First-principles data

Q: What does RPBE on r2SCAN+rVV10 geometries give for a metal-ferroelectric-metal stack of (111)-oriented Pca2_1 Hf0.5Zr0.5O2 and Ir(111) electrodes at zero bias (6 cation planes thick, ordered alloy, fcc Ir strained to fit the film, abrupt single-domain model, polarization counted from cubic fluorite, with 1/2 N added for each outermost cation at its top interface, polarized toward the top interface) (remark: not checked against measurements; includes any change in the interface's reconstruction)?
A: The uncorrected reaction energy for N uptake by the stoichiometric interface from N2 at 0 K is 0.67 eV per N added.

Q: What does r2SCAN+rVV10 give for a zero-bias junction of w-AlN(0001) with Ti-terminated TiN(111) on both sides (8 cation planes thick, rock-salt TiN strained to fit the film, abrupt single-domain model, with 2/3 N added for each outermost cation at its top interface, polarized toward the top interface) (remark: not checked against measurements; includes any change in the interface's reconstruction)?
A: The uncorrected reaction energy for N uptake by the stoichiometric interface from N2 at 0 K is -2.84 eV per N added.

Task: estimate the PBEsol on r2SCAN+rVV10 geometries result for a shorted metal/AlN/metal structure ((0001)-oriented wurtzite film, Ru(0001) electrodes) (8 cation planes thick, hcp Ru strained to fit the film, abrupt single-domain model, with 2/3 N added for each outermost cation at its top interface, polarized toward the top interface) (remark: not checked against measurements; includes any change in the interface's reconstruction).
Answer: uncorrected reaction energy for N uptake by the stoichiometric interface from N2 at 0 K -0.91 eV per N added